DFT results

| Formula | Space group | Method | Mixing energy relative to RbCuO2 and RbAuO2 in the Cmcm structure [meV/atom] |
|---|---|---|---|
| Rb2CuAuO4 | Amm2, orthorhombic | WC | 11.11 |